{"formula": "ordered Si0.5Ge0.5O2", "sg": "P63, #173", "xc": "DFT (r2SCAN)", "highest zone-centre vibration of the computed cell [cm⁻¹]": 1205}
{"formula": "Hf1 Mg1 O5 Ti1(001) surface", "sg": "C2/m, #12", "case": "thickness t = 10.1 Å", "xc": "SevenNet-l3i5+D3(BJ) (machine-learned potential)", "surface energy [J/m2]": 1.84}
{"formula": "Al1 In1 O4 Zn1", "sg": "Imma, #74", "xc": "DFT (PBEsol)", "formation energy [eV/atom]": -2.10}
{"formula": "TaWO4", "sg": "Cmmm", "case": "(010) surface, 14.1 Å film", "xc": "DFT (r2SCAN)", "work function [eV]": 4.91}